rutile O<sub>2</sub>Sn (P4<sub>2</sub>/mnm), vacancy–Ga complex (VO–GaSn), charge +2, spin 1/2, about Cs symmetry, nucleus: O with 1 Ga at 1.96 Å and 2 Sn at 2.11 Å, 2.74 Å from the atom with the most spin, mean of 2 alike; r2SCAN on HSE06 geometries (remark: in a test radical the isotropic part was over 25% off the all-electron value); isotropic ¹⁷O HFCC: -7.39 MHz; electron–nuclear dipolar coupling constant T for ¹⁷O (A∥ = A<sub>iso</sub> + 2T): -9.04 MHz
tetragonal HfO<sub>4</sub>Si (I4<sub>1</sub>/amd), Y–F complex (YHf–FO), charge -1, spin 1/2, about Cs symmetry, nucleus: O with 1 Si at 1.64 Å and 2 Hf at 2.08 to 2.28 Å, 1.64 Å from the atom with the most spin, mean of 2 alike; PBEsol on HSE06 geometries (remark: this charge is never the stable one); isotropic ¹⁷O HFCC: -55.1 MHz; electron–nuclear dipolar coupling constant T for ¹⁷O (A∥ = A<sub>iso</sub> + 2T): -7.70 MHz; C<sub>Q</sub>(¹⁷O): 2.82 MHz; spin-up minus spin-down electron count in the atom's Voronoi cell: 0.059 electrons
monoclinic ZrO2 (P21/c), Al on Zr's site next to La on Zr's site, charge -1, spin 1/2, about C1 symmetry, nucleus: O with 1 O at 2.12 Å and 3 Zr at 2.13 to 2.17 Å, 2.12 Å from the atom with the most spin; PBEsol on HSE06 geometries (remark: this charge is never the stable one); isotropic ¹⁷O HFCC: -50.9 MHz; electron–nuclear dipolar coupling constant T for ¹⁷O (A∥ = A<sub>iso</sub> + 2T): -68.6 MHz; C<sub>Q</sub>(¹⁷O): -5.60 MHz; spin-up minus spin-down electron count in the atom's Voronoi cell: 0.433 electrons
α-quartz O<sub>2</sub>Si (P3<sub>2</sub>21), Mg–Ge complex (MgSi–GeSi), charge -1, spin 1/2, about C1 symmetry, nucleus: O with 2 Si at 1.61 to 1.63 Å, 5.01 Å from the atom with the most spin; HSE (remark: HSE06, which gave the structure, may spread the hole too far); isotropic ¹⁷O HFCC: -0.67 MHz; electron–nuclear dipolar coupling constant T for ¹⁷O (A∥ = A<sub>iso</sub> + 2T): -4.95 MHz; C<sub>Q</sub>(¹⁷O): -5.35 MHz; EFG asymmetry parameter η: 0.32; spin-up minus spin-down electron count in the atom's Voronoi cell: 0.026 electrons; atomic p spin population ρ<sub>p</sub> (PAW sphere): 0.024 electrons
cubic O<sub>3</sub>Y<sub>2</sub>, Sb at the Y position (SbY), charge -3, spin 1/2, on the Y site with 6 O at a mean 2.28 Å, about C2 symmetry, nucleus: O with 1 Sb at 2.15 Å and 3 Y at 2.15 to 2.18 Å, 2.15 Å from the atom with the most spin, mean of 2 alike; DD-PBE0 on HSE06 geometries (remark: this charge is never the stable one); isotropic ¹⁷O HFCC: -24.5 MHz; electron–nuclear dipolar coupling constant T for ¹⁷O (A∥ = A<sub>iso</sub> + 2T): -13.1 MHz; C<sub>Q</sub>(¹⁷O): -2.21 MHz; spin-up minus spin-down electron count in the atom's Voronoi cell: 0.091 electrons
alpha-Al<sub>2</sub>O<sub>3</sub>, Zr–C complex (ZrAl–CAl), charge +1, spin 1/2, about C3 symmetry, nucleus: O with 2 Al at 1.77 to 1.80 Å and 1 Zr at 2.00 Å, 2.66 Å from the atom with the most spin, mean of 3 alike; HSE (remark: this charge is never the stable one); isotropic ¹⁷O HFCC: -6.51 MHz; electron–nuclear dipolar coupling constant T for ¹⁷O (A∥ = A<sub>iso</sub> + 2T): -3.18 MHz; C<sub>Q</sub>(¹⁷O): -3.05 MHz; EFG asymmetry parameter η: 0.32; spin-up minus spin-down electron count in the atom's Voronoi cell: 0.020 electrons; atomic s spin population ρ<sub>s</sub> (PAW sphere): 0.001 electrons
wurtzite OZn, vacancy–Ag complex (VO–AgZn), charge 0, spin 1/2, about Cs symmetry, nucleus: O with 4 Zn at 1.95 to 1.99 Å, 3.49 Å from the atom with the most spin, mean of 2 alike; r2SCAN on HSE06 geometries (remark: this charge is never the stable one; in a test radical the isotropic part was over 25% off the all-electron value); isotropic ¹⁷O HFCC: -15.2 MHz; electron–nuclear dipolar coupling constant T for ¹⁷O (A∥ = A<sub>iso</sub> + 2T): -5.29 MHz
rock-salt MgO, Na–Li complex (NaMg–LiMg), charge -1, spin 1/2, about Cs symmetry, nucleus: O with 6 Mg at 2.11 to 2.17 Å, 2.7 Å from the atom with the most spin; DD-PBE0 on HSE06 geometries (remark: HSE06, which gave the structure, may spread the hole too far); isotropic ¹⁷O HFCC: -18.7 MHz; electron–nuclear dipolar coupling constant T for ¹⁷O (A∥ = A<sub>iso</sub> + 2T): -20.3 MHz; C<sub>Q</sub>(¹⁷O): -2.38 MHz; spin-up minus spin-down electron count in the atom's Voronoi cell: 0.117 electrons
HfO<sub>4</sub>Zr (Pc), Si–Sc complex (SiHf–ScHf), polar orthorhombic phase, Hf and Zr in alternate (001) planes, charge 0, spin 1/2, about C1 symmetry, nucleus: O with 1 Si at 1.76 Å, 1 Zr at 2.50 Å and 1 Sc at 2.80 Å, with the most spin; r2SCAN on HSE06 geometries (remark: a lower, rearranged state exists; in a test radical the isotropic part was over 25% off the all-electron value); isotropic ¹⁷O HFCC: -90.5 MHz; electron–nuclear dipolar coupling constant T for ¹⁷O (A∥ = A<sub>iso</sub> + 2T): -108 MHz
rutile TiO2 (P42/mnm), Pd on Ti's site, charge +2, spin 1, about Cs symmetry, nucleus: O with 3 Ti at 1.91 to 2.04 Å, 2.76 Å from the atom with the most spin, mean of 4 alike; DD-PBE0 on HSE06 geometries (remark: a lower, rearranged state exists); isotropic ¹⁷O HFCC: -1.34 MHz; electron–nuclear dipolar coupling constant T for ¹⁷O (A∥ = A<sub>iso</sub> + 2T): -2.37 MHz; C<sub>Q</sub>(¹⁷O): 1.22 MHz; spin-up minus spin-down electron count in the atom's Voronoi cell: 0.026 electrons
monoclinic Ga<sub>2</sub>O<sub>3</sub>, C interstitial (C<sub>i</sub>), charge +1, spin 1/2, about C1 symmetry, nucleus: O with 1 C at 1.40 Å and 2 Ga at 1.93 to 2.10 Å, 1.4 Å from the atom with the most spin; DD-PBE0 on HSE06 geometries (remark: this charge is never the stable one); isotropic ¹⁷O HFCC: -15.9 MHz; electron–nuclear dipolar coupling constant T for ¹⁷O (A∥ = A<sub>iso</sub> + 2T): -14.4 MHz; spin-up minus spin-down electron count in the atom's Voronoi cell: 0.079 electrons
bixbyite In2O3 (Ia-3), Os on In's site, charge +2, spin 3/2, on the In site with 6 O at a mean 2.18 Å, about S6 symmetry, nucleus: O with 4 In at 2.11 to 2.25 Å, 4.01 Å from the atom with the most spin, mean of 6 alike; PBEsol on HSE06 geometries; isotropic ¹⁷O HFCC: -0.69 MHz; electron–nuclear dipolar coupling constant T for ¹⁷O (A∥ = A<sub>iso</sub> + 2T): -0.31 MHz; C<sub>Q</sub>(¹⁷O): 1.66 MHz; spin-up minus spin-down electron count in the atom's Voronoi cell: 0.005 electrons
InGaZnO4 (P2/m), Rh on Ga's site, Ga and Zn ordered in rows, charge -1, spin 1/2, about Cs symmetry, nucleus: O with 2 Ga at 1.87 to 2.15 Å and 2 Zn at 1.99 Å, 3.67 Å from the atom with the most spin; PBEsol on HSE06 geometries; isotropic ¹⁷O HFCC: -12.2 MHz; electron–nuclear dipolar coupling constant T for ¹⁷O (A∥ = A<sub>iso</sub> + 2T): -1.27 MHz; C<sub>Q</sub>(¹⁷O): -2.38 MHz; spin-up minus spin-down electron count in the atom's Voronoi cell: 0.011 electrons
monoclinic HfO<sub>2</sub>, Os at the Hf position (OsHf), charge -3, spin 1/2, about C1 symmetry, nucleus: O with 1 Os at 1.97 Å and 2 Hf at 1.98 to 2.10 Å, 1.97 Å from the atom with the most spin; r2SCAN on HSE06 geometries (remark: this charge is never the stable one; in a test radical the isotropic part was over 25% off the all-electron value); isotropic ¹⁷O HFCC: -10.6 MHz; electron–nuclear dipolar coupling constant T for ¹⁷O (A∥ = A<sub>iso</sub> + 2T): -10.7 MHz
tetragonal O<sub>4</sub>SiZr (I4<sub>1</sub>/amd), H–P complex (H<sub>i</sub>–P<sub>Si</sub>), charge -1, spin 1/2, about C1 symmetry, nucleus: O with 1 Si at 1.61 Å and 2 Zr at 2.19 to 2.23 Å, 2.23 Å from the atom with the most spin; PBEsol on HSE06 geometries (remark: this charge is never the stable one); isotropic ¹⁷O HFCC: 5.46 MHz; electron–nuclear dipolar coupling constant T for ¹⁷O (A∥ = A<sub>iso</sub> + 2T): -0.48 MHz; spin-up minus spin-down electron count in the atom's Voronoi cell: 0.025 electrons
rutile GeO<sub>2</sub> (P4<sub>2</sub>/mnm), W at the Ge position (WGe), charge +1, spin 1/2, about D2h symmetry, nucleus: O with 3 Ge at 1.87 to 1.92 Å, 3.46 Å from the atom with the most spin, mean of 4 alike; DD-PBE0 on HSE06 geometries; isotropic ¹⁷O HFCC: -5.81 MHz; electron–nuclear dipolar coupling constant T for ¹⁷O (A∥ = A<sub>iso</sub> + 2T): -1.02 MHz; C<sub>Q</sub>(¹⁷O): 8.12 MHz; spin-up minus spin-down electron count in the atom's Voronoi cell: 0.006 electrons
tetragonal O<sub>3</sub>SrTi (I4/mcm), vanadium at the Ti position, charge -1, spin 1, about C1 symmetry, nucleus: O with 1 Ti at 1.88 Å, 1 V at 1.99 Å and 3 Sr at 2.66 to 2.76 Å, 1.99 Å from the atom with the most spin, mean of 2 alike; DD-PBE0 on HSE06 geometries (remark: some of the distortion may be the host's own); isotropic ¹⁷O HFCC: 3.31 MHz; electron–nuclear dipolar coupling constant T for ¹⁷O (A∥ = A<sub>iso</sub> + 2T): -0.89 MHz; C<sub>Q</sub>(¹⁷O): -1.09 MHz; spin-up minus spin-down electron count in the atom's Voronoi cell: 0.007 electrons
hexagonal La2O3 (P-3m1), N on O's site next to Si on La's site, charge +1, spin 1/2, on the O site with 6 La at a mean 2.73 Å, about Cs symmetry, nucleus: O with 4 La at 2.33 to 2.41 Å, 3.0 Å from the atom with the most spin, mean of 2 alike; DD-PBE0 on HSE06 geometries (remark: this charge is never the stable one); isotropic ¹⁷O HFCC: -0.15 MHz; electron–nuclear dipolar coupling constant T for ¹⁷O (A∥ = A<sub>iso</sub> + 2T): -0.89 MHz; C<sub>Q</sub>(¹⁷O): 0.29 MHz; spin-up minus spin-down electron count in the atom's Voronoi cell: 0.004 electrons